First-principles data

Crystal	Case	Functional	Normal kinetic energy of the O atom at 56.78 fs [eV]	Normal kinetic energy of the O atom at 70.28 fs [eV]	Normal kinetic energy of the O atom at 83.78 fs [eV]
rearranged form of α-cristobalite SiO2(101) with NH2	recoil ejection of O from the surface, kick along the outward normal to the O atom, which has 2 O-Si bonds to the surface and lies 2.29 Å below the highest atom, 1.63 nm² cell at 0 K, one trajectory after a recoil of 12.33 eV	r2SCAN molecular dynamics	1.28	1.21	1.18